Calculated properties

r²SCAN run on ZrBe2Ge2 (space group P-3m1) finished: density = 5.39 g/cm³, cohesive energy = 4.48 eV/atom, states at Fermi level = 0.216 per eV per atom
r2SCAN+rVV10 run on Sc3RhC4 (space group Immm) finished: density = 5.16 g/cm³, energy above competing phases = -35 meV/atom, cohesive energy = 6.80 eV/atom, states at Fermi level = 0.30 per eV per atom
r²SCAN run on beryllium diboride (space group Fmm2, No. 42) finished: density = 2.22 g/cm³, energy above competing phases = 79 meV/atom, cohesive energy = 5.42 eV/atom, states at Fermi level = 0.09 per eV per atom [experimental value: BeB2 (phase not stated): density 2.42 g/cm³ (theoretical density)]
r²SCAN run on Zr2CdN (space group P63/mmc) finished: density = 7.31 g/cm³, cohesive energy = 5.39 eV/atom, states at Fermi level = 0.366 per eV per atom
r²SCAN run on MgAuAl (space group F-43m, No. 216) finished: density = 6.95 g/cm³, energy above competing phases = 65 meV/atom, cohesive energy = 3.36 eV/atom, states at Fermi level = 0.38 per eV per atom
r²SCAN run on SrLa2H4O2 (space group I4/mmm, No. 139) finished: density = 4.53 g/cm³, energy above competing phases = 13 meV/atom, cohesive energy = 4.55 eV/atom
r2SCAN+rVV10 run on Ti2Mo3Si3 (space group Fmm2) finished: density = 6.74 g/cm³, energy above competing phases = 6 meV/atom, cohesive energy = 5.92 eV/atom, states at Fermi level = 0.60 per eV per atom
r²SCAN run on YTiO3Cl (space group P4/nmm) finished: density = 4.36 g/cm³, energy above competing phases = 208 meV/atom, cohesive energy = 6.30 eV/atom
r2SCAN+rVV10 run on palladium monotelluride (space group R3m, No. 160) finished: density = 8.69 g/cm³, energy above competing phases = 5 meV/atom, cohesive energy = 3.84 eV/atom, states at Fermi level = 0.41 per eV per atom [experimental value: PdTe (P63/mmc): cohesive energy 626 kJ/mol (heats of formation); PdTe (kotulskite, nickeline type, P63/mmc): density 9.18 g/cm³]
r²SCAN run on Ru2Ir7C (space group P3m1, No. 156) finished: density = 19.56 g/cm³, energy above competing phases = 125 meV/atom, cohesive energy = 6.92 eV/atom, states at Fermi level = 0.82 per eV per atom
r2SCAN+rVV10 run on Na2CaSbH (space group P4/mmm, No. 123) finished: density = 3.25 g/cm³, energy above competing phases = 13 meV/atom, cohesive energy = 2.64 eV/atom
r²SCAN run on RbReO3 (space group Pm-3m, No. 221) finished: density = 8.70 g/cm³, energy above competing phases = 139 meV/atom, cohesive energy = 5.14 eV/atom, states at Fermi level = 0.36 per eV per atom
r2SCAN+rVV10 run on BaCl4 (space group I41/amd) finished: density = 3.53 g/cm³, energy above competing phases = 222 meV/atom, cohesive energy = 3.17 eV/atom, states at Fermi level = 0.18 per eV per atom
r²SCAN run on Tl2Pd5Se6 (space group P-3m1) finished: density = 8.41 g/cm³, energy above competing phases = 32 meV/atom, cohesive energy = 3.46 eV/atom, states at Fermi level = 0.19 per eV per atom
r²SCAN run on LiBeAs (space group P4/nmm, No. 129) finished: density = 3.49 g/cm³, energy above competing phases = -121 meV/atom, cohesive energy = 3.33 eV/atom [experimental value: density 3.41 g/cm³ (ZrSiS type, single crystal)]
r²SCAN run on scheelite-type lutetium orthoarsenate finished: density = 7.76 g/cm³, energy above competing phases = 8 meV/atom, cohesive energy = 5.67 eV/atom
r2SCAN+rVV10 run on NaHgSbSe3 (space group P213, No. 198) finished: density = 5.27 g/cm³, energy above competing phases = 59 meV/atom, cohesive energy = 2.66 eV/atom
r²SCAN run on Pd5HgAs (space group P4/mmm, No. 123) finished: density = 11.75 g/cm³, energy above competing phases = -36 meV/atom, cohesive energy = 3.74 eV/atom, states at Fermi level = 0.35 per eV per atom
r2SCAN+rVV10 run on AcSb2O4I (space group C2/m) finished: density = 6.73 g/cm³, cohesive energy = 4.80 eV/atom
r²SCAN run on Ba2Bi2O5 (space group Pbam, No. 55) finished: density = 7.86 g/cm³, energy above competing phases = 22 meV/atom, cohesive energy = 4.61 eV/atom
PBEsol run on Ca3SbH(BH4)2 (space group P21) finished: density = 2.47 g/cm³
r²SCAN run on Ba2Pb (space group Pnma, No. 62) finished: density = 5.88 g/cm³, energy above competing phases = -90 meV/atom, cohesive energy = 3.04 eV/atom
r²SCAN run on Na2TaNbO6 (space group P21/c) finished: density = 5.90 g/cm³, energy above competing phases = 4 meV/atom, cohesive energy = 6.17 eV/atom
r2SCAN+rVV10 run on ScZr (space group Pmma, No. 51) finished: density = 4.79 g/cm³, energy above competing phases = 26 meV/atom, cohesive energy = 5.08 eV/atom, states at Fermi level = 1.37 per eV per atom